Simulation summary

Within SCAN, oxygen-site nitrogen (N_{O}) in Al6O in R-3m (1 in 4) (remark: doubtful) is found to have a net spin moment of the cell of 0.176 μB and a largest spin moment on one atom of 0.027 μB. Within PET-OMat-S+D3(BJ) (machine-learned potential), InAlSbAs in P3m1 is found to have a shear modulus (Hill average) of 25.19 GPa, a Young's modulus (Hill average) of 65.29 GPa, an elastic constant C11 of 89.28 GPa, an elastic constant C12 of 40.59 GPa, an elastic constant C13 of 26.98 GPa and an elastic constant C33 of 111.8 GPa. Within DFT (PBEsol), the (11-20) face of CuPt-ordered Ga2PAs (9.8 Å film) is found to have an electron affinity of 4.35 eV. Within DFT (PBE), AuAg2 in P-3m1 is found to have a lattice constant a of 2.938 Å, a lattice constant c of 7.159 Å, a density of 12.81 g/cm³, a mean distance to the nearest neighbour of 2.917 Å and a shortest distance between two atoms of 2.907 Å. Within DFT (PBE), Cs2FI in P4/mbm is found to have a hole mass (harmonic mean over directions) of 0.875 m_e, a shear modulus (Hill average) of 4.86 GPa, a Young's modulus (Hill average) of 12.55 GPa, an elastic constant C11 of 16.72 GPa, an elastic constant C12 of 5.69 GPa and an elastic constant C13 of 4.18 GPa. Within DFT (PBEsol), HfTi3N4 in Cmmm is found to have a density of states within about 0.4 eV of the Fermi level of 0.396 states/eV per atom. Within DFT (r2SCAN), the (0001) face of Na3As-type sodium antimonide (19.1 Å film) is found to have an electron affinity of 1.87 eV. When Na3Sb (hexagonal, P63/mmc) is measured, the electron affinity is 2.5 eV (n-type). The (0001) face of NbMo2 in P-3m1 (14.0 Å film) was studied in SevenNet-0 (machine-learned potential), where its surface energy equals 3.12 J/m2. Within DFT (PBEsol), chlorine-site sulfur (S_{Cl}) in LiCl (lithium chloride) in R-3m (under +1% of biaxial strain in the (111) plane, 12.5% S) is found to have a net spin moment of the cell of 1 μB and a largest spin moment on one atom of 0.532 μB. A neutral bismuth vacancy (V_{Bi}) (site 2 of 6) in Bi3Te2Se in P3m1 (36-atom cell, from the pure elements) was studied in TPSS (remark: doubtful: it includes the strain energy of another functional's geometry), where its defect formation energy equals 1.48 eV. Within PET-OMAD-S (machine-learned potential), ZnHg2S2Se in P1 is found to have a shear modulus (Hill average) of 19.34 GPa, a Young's modulus (Hill average) of 52.40 GPa, a highest zone-centre vibration of the computed cell of 302.3 cm⁻¹ and an energy of mixing from Hg3S2Se and Zn3S2Se in the Cm structure of 7.670 meV/atom. Silicon-site arsenic (As_{Si}) in HfZr3Si4S4 in I4mm (25% As) was studied in DFT (r2SCAN), where its calculated gap between filled and empty levels equals 0.000 eV. Carbon-site nitrogen (N_{C}) (site 3 of 6) in ZrNb3Si2C6 in P3m1 (1 in 18) was studied in DFT (r2SCAN) (remark: doubtful: the average over energy may be far from the value at the Fermi level itself, and can even change the other way), where its density of states within about 0.4 eV of the Fermi level equals 0.272 states/eV per atom. Within vdW-DF-cx, the (11-20) face of PbCdSSe in R3m (4.1 Å film) is found to have a calculated smallest direct gap of 2.266 eV. Within Stillinger-Weber (force field), Cd3ZnS2Se2 in Cmm2 is found to have a volume of 24.9 Å³/atom. In2Ga4ScAlO12 in P1 was studied in SevenNet-0 (machine-learned potential), where its transverse speed of sound in a polycrystal equals 3.284 km/s and its elastic Debye temperature equals 478.7 K. Within DFT (r2SCAN), the (100) face of LaNi2Ge2 in I4/mmm (8.3 Å film) is found to have a density of states within about 0.2 eV of the Fermi level of 0.626 states/eV per atom. Pd4Ni2Sn2Ge in Pm was studied in DFT (r2SCAN), where its density of states within about 0.4 eV of the Fermi level equals 0.345 states/eV per atom. The (0001) surface of SnO2 in P3121 (8.3 Å film) was studied in hybrid DFT (HSE06), where its ionization energy equals 8.58 eV. Experiment gives SnO2 (P42/mnm) an ionisation energy of 8.6 eV. A sheet of Ge4NF4Cl in Cm (1 layer) was studied in DFT (LDA) (remark: doubtful), where its electron affinity equals 2.32 eV. The (100) face of orthorhombic platinum silicide (8.5 Å film) was studied in DFT (PBE), where its mean distance to the nearest neighbour equals 2.400 Å, its distance between the film's outermost nuclei equals 7.449 Å and its shortest distance between two atoms equals 2.362 Å. TaNb2P3 in P-6m2 was studied in DFT (PBEsol), where its density of states within about 0.4 eV of the Fermi level equals 0.273 states/eV per atom. Within DFT (r2SCAN), a sheet of VS2 in P-3m1 (3 layers) is found to have a work function of 5.61 eV. The (010) face of Mg2Zn3Te5 in R3m (8.7 Å film) was studied in PBE+U, where its calculated smallest direct gap equals 2.375 eV.